formula, space group, case, method, remark, result, observed
PbB2GeO6, R-3, -, PBEsol, -, K_0 133 GPa, -
PbCd2SSe2, P-3m1, -, PBE, -, lowest zone-center optical phonon frequency (negative if imaginary) 25.27 cm-1, -
Ru2Sr3O7, I4/mmm, -, PBEsol, -, density of electronic states g(E) within roughly 0.4 eV on either side of the Fermi level 0.472 states/eV per atom; DOS spin polarization near E_F -14.63 %; largest local magnetic moment (spin contribution) 1.166 μ_B, -
AlGaSb2, R3m, biaxially strained by +0.5% in the (0001) plane, PBE, -, cell length a 4.424 Å; lattice parameter c 21.50 Å; theoretical density 4.652 g/cm^3; nearest-neighbor distance averaged over all atoms 2.698 Å; shortest bond length from Ga to its first coordination sphere 2.695 Å; distance from Ga to its farthest first-shell neighbor 2.704 Å, -
Pb2Bi2O7, Fd-3m, -, MACE-MPA-0 (machine-learned potential), without LO-TO splitting, highest phonon wavenumber at q = 0 (without LO–TO splitting) 547 cm-1, -
antiperovskite InSc3N, -, "(001) biaxial strain, ε_∥ = +1%, ε_⊥ = 0", MS2, -, density of electronic states g(E) within roughly 0.2 eV on either side of the Fermi level 0.504 states/eV per atom, -
ZrAl, P4/mmm, -0.8% uniaxial strain along [001], vdW-DF-C09, -, volume 18.9 A^3/atom, -
ZrTe2, -, two-dimensional crystal, LDA, -, lowest zone-center optical phonon frequency (negative if imaginary) 99.41 cm-1, -
half-Heusler PtHfGe, -, -, LDA, -, volume 18.6 A^3/atom, -
face-centered cubic Ni, -, -, r²SCAN, -, K_0 222 GPa, bulk modulus 180 GPa (fcc)
CuAgMg, Imma, +1% [010] uniaxial strain, PBEsol, -, "density of electronic states g(E) within roughly 0.2 eV on either side of the Fermi level 0.386 states/eV per atom; elastic strain energy 0.362 meV atom⁻¹; σ (uniaxial, tension positive) 0.747 GPa", -
RuSbAs, Pmn21, +1% biaxial strain in the (010) plane, PET-OMat-S (machine-learned potential), -, volume 19.7 A^3/atom, -